Calculated properties

r2SCAN predicts that Ba2 N3 Ta1 (space group Cmce) (remark: has imaginary modes; without LO-TO splitting) has a highest Γ-point phonon frequency of 975 cm⁻¹. r²SCAN+rVV10 gives Pr1 Rb1 Se2 (space group R-3m) (remark: 4f levels left out) an energy above the convex hull of 0.0 meV atom⁻¹ and a crystallographic density Dx of 4.87 g cm⁻³. r²SCAN with spin–orbit coupling gives hole transport in Ca2 O2 S2 Sn1 (space group C2/m) a Seebeck coefficient at 900 K and a carrier concentration of 1e+18 cm⁻³ of 804 uV/K, a Seebeck coefficient at 900 K and a carrier concentration of 1e+19 cm⁻³ of 605 uV/K, a Seebeck coefficient at 900 K and a carrier concentration of 1e+20 cm⁻³ of 408 uV/K and a Seebeck coefficient at 900 K and a carrier concentration of 1e+21 cm⁻³ of 218 uV/K. r²SCAN with spin–orbit coupling gives n-type carriers in C7H5NO5Sr (space group P-1) (remark: The electrons are so heavy that they may hop rather than move in bands, which the calculation assumes) a Seebeck coefficient at 900 K and a carrier concentration of 1e+18 cm⁻³ of -791 uV/K, a Seebeck coefficient at 900 K and a carrier concentration of 1e+19 cm⁻³ of -593 uV/K, a Seebeck coefficient at 900 K and a carrier concentration of 1e+20 cm⁻³ of -394 uV/K and a Seebeck coefficient at 900 K and a carrier concentration of 1e+21 cm⁻³ of -194 uV/K.